First-principles data

Compound, Space group, Method, Remark, Calculated band gap Eg [eV]
BaUTe₄, "C2/m, no. 12", HSE06 hybrid DFT, -, 0.0
VO2F, Cc, HSE06 hybrid DFT, -, 3.2
Sr₂Ca₃As₄, "P2₁/c, no. 14", HSE06 hybrid DFT, -, 1.0
Sr₂GdOsO₆, "P2₁/c, no. 14", HSE06 hybrid DFT, -, 2.1
Li4MoO5, P-1, HSE06 hybrid DFT, -, 4.2
ordered Cs₁.₅Na₀.₅UTe₃, "C2/m, no. 12", HSE06 hybrid DFT, -, 1.9
Sr3Cu2In4, C2/m, r2SCAN meta-GGA, -, 0.0
Tm₂SiO₅, "P2₁/c, no. 14", HSE06 hybrid DFT, 4f levels left out, 6.5
NaLi₂YCl₆, "R3, no. 146", HSE06 hybrid DFT, -, 6.6
HfNiPt₆, "P4/mmm, no. 123", r2SCAN meta-GGA, -, 0.0
BaMn₂Ru₄O₁₁, "C2/c, no. 15", HSE06 hybrid DFT, -, 0.4
K₂TlMoF₆, "P2₁/c, no. 14", HSE06 hybrid DFT, -, 3.7
SnTe₂, "I4/mmm, no. 139", HSE06 hybrid DFT, -, 0.0
NaAg₂Np₃S₈, "R3m, no. 160", r²SCAN+rVV10, -, 0.0
Na₃Bi₂InS₆, "C2/m, no. 12", HSE06 hybrid DFT, -, 2.4
Ca₃Cd₂P₄, "C2/m, no. 12", HSE06 hybrid DFT, -, 0.2